Within HISS, near-interface oxygen vacancy in a-HfO2/a-SiO2 (d_int = 2.0 Å (in a-HfO2, from interface #1)) (remark: one site in one model; the same calculation in HSE06 missed its lab check) is found to have an ε(0/-1) − E_VBM, a-HfO2 of 5.36 eV.
near-interface oxygen vacancy in a-HfO2/a-Al2O3 (d_int = 5.5 Å (in a-HfO2, from interface #1)) was studied in HISS (remark: one site in one model; a metastable level in HSE06; the same calculation in HSE06 missed its lab check), where its ε(+1/0) − E_VBM, a-HfO2 equals 4.82 eV.